Calculated properties

We ran r2SCAN on an In atom (bonded to 6 O; 3.37 Å from the defect) at an O vacancy (charge +2; the missing O was bonded to 3 In; nearest metals In at 2.2 Å, In at 2.4 Å, In at 2.6 Å, In at 3.0 Å and In at 3.4 Å) in In2O3 (amorphous) (remark: not checked against measurements; a learned potential made the glass; without the cell's charged background, about 0.2 eV higher per unit of positive charge; with the core hole its sign may differ) and found that its ΔE_B(In 1s, initial state) with respect to the pristine-film In average is 0.24 eV and its initial-state In 1s core-level shift (CLS) from the same atom's binding energy in the pristine structure is -0.02 eV.
We ran HSE06 on r²SCAN+rVV10 geometries on 2H-MoS2 (P63/mmc) with Nb on 3.12% of the Mo sites (5.8×10²⁰ cm⁻³) (bulk layered crystal, periodic array of neutral dopants, at the undoped r2SCAN+rVV10 lattice, no spin-orbit coupling) (remark: not checked against measurements) and found that its Fermi level position below the valence band maximum of the undoped host at the same hole concentration with a jellium background is 0.356 eV.
When Sc incorporated on the Zr sublattice (Sc_Zr) in zirconium diboride [P6/mmm, No. 191] is calculated with r2SCAN, the Bader charge on Sc is 1.56 e, the Sc site moment, m(Sc) is 0 μB, the trace of the relaxation volume tensor is -1.0 Å3, the minimum Sc-B distance is 2.54 Å and the minimum Sc-Zr distance is 3.16 Å.
When a slab model of the orthorhombic Pca21 ZrO2 (011) surface (free-standing, 6 cation layers) (polar axis c, bare) is calculated with PBEsol on r²SCAN+rVV10 geometries (remark: not checked against measurements; it may have no barrier to the lower form; only metastable), the E_vac(P+ face) − E_vac(P− face) is -0.95 eV.
When intact adsorbed NH on bare TiN(100) (coverage 0.86 per nm²) is calculated with r²SCAN on r²SCAN+rVV10 geometries (remark: a bond of the surface opens), the work function (WF) of the surface with the adsorbed species is 3.14 eV.
We ran r2SCAN on a Zn atom (neighbours O at 1.97, 1.98 and 2.01 Å; H at 1.64 Å; nearest metal Zn at 2.93 Å; 1.64 Å from the defect) at an O vacancy holding one H (charge -1; as H on metal; the missing O was bonded to 2 In and 2 Zn; nearest metals Zn at 1.8 Å, Zn at 2.0 Å, In at 2.3 Å, In at 2.7 Å and Zn at 3.4 Å) in a-InZnO (In:Zn = 1:5) (remark: such values missed their lab check; a learned potential made the glass; it may ionize in a larger cell; metals trap two of the electrons, and in HSE06 such forms are almost never as stable as charge +1) and found that its electric quadrupole interaction constant C_Q(⁶⁷Zn) is -8.6 MHz and its EFG tensor asymmetry is 0.34.
When a single adatom of Cr at a step of type A (square microfacet) on Ni(111) is calculated with RPBE (remark: the same calculation in r2SCAN+rVV10 missed its lab check on metal adatoms), the step-foot adsorption energy, E_ads = E(slab+atom) − E(slab) − E(atom) is -3.036 eV.
We ran binary-encounter-Bethe (BEB) theory on G0W0 levels//ωB97X-D3(BJ) on gaseous Si(OMe)3(Me-amd) (name: (N,N'-dimethylacetamidinato)trimethoxysilane) (remark: this method missed its lab check) and found that its peak electron-impact TICS is 33.2 Å².